{"compound": "trigonal ScInGa2Se6", "space_group": "#164", "system": "neutral interstitial indium, pure-element reservoirs, 40-atom supercell", "method": "DFT-PBE", "defect formation enthalpy ΔH_f [eV]": -1.19}
{"compound": "TiNbSi4", "space_group": "Amm2", "system": "neutral Si vacancy (site 1 of 4), 30-atom cell, from the pure elements", "method": "PET-OMAD-S (machine-learned potential)", "defect formation enthalpy ΔH_f [eV]": 0.45}
{"compound": "tetragonal YSi2TaO8", "space_group": "#119", "system": "neutral tantalum antisite on the silicon site (site 2 of 2), pure-element reservoirs, 36-atom supercell", "method": "MACE-MPA-0 (machine-learned potential)", "defect formation enthalpy ΔH_f [eV]": 0.81}
{"compound": "rhombohedral ordered Hg0.5Zn0.5S0.5Se0.5", "space_group": "#160", "system": "neutral mercury antisite on the sulfur site, pure-element reservoirs, 28-atom supercell", "method": "PET-OMat-S (machine-learned potential)", "defect formation enthalpy ΔH_f [eV]": 1.82}
{"compound": "trigonal Au2Cu", "space_group": "#164", "system": "neutral nitrogen interstitial, Au-rich limit, 27-atom supercell", "method": "PET-OMAD-S (machine-learned potential)", "defect formation enthalpy ΔH_f [eV]": 2.36}
{"compound": "C", "space_group": "Fmmm", "system": "neutral H interstitial, 48-atom cell, from the pure elements", "method": "r²SCAN+rVV10", "remark": "doubtful", "defect formation enthalpy ΔH_f [eV]": 2.22}
{"compound": "monoclinic ordered Si2.5Ge0.5C2", "space_group": "#8", "system": "neutral copper interstitial, pure-element reservoirs, 30-atom supercell", "method": "WC", "remark": "doubtful: it includes the strain energy of another functional's geometry", "defect formation enthalpy ΔH_f [eV]": 3.50}
{"compound": "WTe2", "space_group": "Pmn21", "system": "neutral Te vacancy (site 3 of 4), 24-atom cell, Te-rich", "method": "PBE+D3(BJ)", "defect formation enthalpy ΔH_f [eV]": 3.09}